Compound	Space group	Case	Method	Remark	Result
cubic diamond (carbon)	-	substitutional Pt impurity (PtC), net spin 2 μB at charge 0 and 3 μB at charge -1, in a metastable form at charge 0	r2SCAN meta-GGA	the carrier changes its orbital on the way; such barriers missed their lab check, and real ones can be far lower	activation barrier for capture of an electron at charge 0, Marcus model 1.28 eV
InGaZnO$_4$ (IGZO)	P2/m	complex formed by an In-site vacancy and an Al-for-Zn substitution (VIn–AlZn), with its cations ordered, on the In site with 6 O neighbours at a mean 2.19 Å, net spin 1 μB at charge +1 and 2 μB at charge 0, in a metastable form at charge +1	HISS	the same atoms are lower as another defect; may be a broken-symmetry spin state; one charge is never the lowest (negative U); the spin is unsure; the carrier's state changes on the way, so the curve is extrapolated; such barriers missed their lab check, and real ones can be far lower	activation barrier for capture of an electron at charge +1, Marcus model 0.33 eV
β-gallium(III) oxide	-	Sb-for-Ga substitution (SbGa), on the Ga site with 6 O neighbours at a mean 2.00 Å, net spin 0 μB at charge +2 and 1 μB at charge +1	r2SCAN meta-GGA	one charge is never the lowest (negative U); the host also self-traps holes; from an extrapolated curve; such barriers missed their lab check, and real ones can be far lower	E$_b$ (Marcus), hole capture, q = +1 0.77 eV
α-quartz silicon dioxide	P3$_2$21	complex formed by an O-site vacancy and a F-for-O substitution (VO–FO), net spin 0 μB at charge +1 and 1 μB at charge 0	DD-r²SCAN	one vibration describes it poorly; such barriers missed their lab check, and real ones can be far lower	E$_b$ (Marcus), hole capture, q = 0 1.92 eV